{"formula": "In₂Ga₃AlN₆", "sg": "Cm", "case": "under biaxial strain of +2.4% in the (100) plane, other dimensions fixed", "xc": "HSE06@PBE", "theoretical minimum vertical band gap [eV]": 1.800}
{"formula": "Pb₂HfGeN₄", "sg": "Cm", "xc": "HSE06@PBE", "theoretical minimum vertical band gap [eV]": 3.096}
{"formula": "GeSi₂", "sg": "Imma", "case": "at 6 GPa", "xc": "PBE0@PBE", "theoretical minimum vertical band gap [eV]": 2.094}
{"formula": "SnGeO4", "sg": "P21/c", "case": "-0.8% biaxial strain in the (001) plane", "xc": "HSE06@PBE", "theoretical minimum vertical band gap [eV]": 2.758}
{"formula": "Sb₂Se₃", "sg": "Pnma", "case": "-1.5% strain applied along the [001] axis", "experiment": "unstrained Sb2Se3 (orthorhombic, Pnma): smallest direct gap 1.17 eV (298 K)", "xc": "PBE+D3(BJ)", "theoretical minimum vertical band gap [eV]": 0.784}
{"formula": "wurtzite AlP", "sg": "P6₃mc", "case": "[112̄0], [0001] shear strain component = +3.38%", "experiment": "unstrained AlP (phase not stated): smallest direct gap 3.62 eV (77 K)", "xc": "HSE06", "theoretical minimum vertical band gap [eV]": 3.214}
{"formula": "Hf3Zr3N4O6", "sg": "Cm", "case": "+2.25% shear strain between [001] and [100]", "xc": "PBE", "theoretical minimum vertical band gap [eV]": 2.964}
{"formula": "Ruddlesden-Popper Sr₂HfO₄", "sg": "I4/mmm", "case": "+2% strain applied along the [100] axis", "xc": "HSE06@PBE", "theoretical minimum vertical band gap [eV]": 5.472}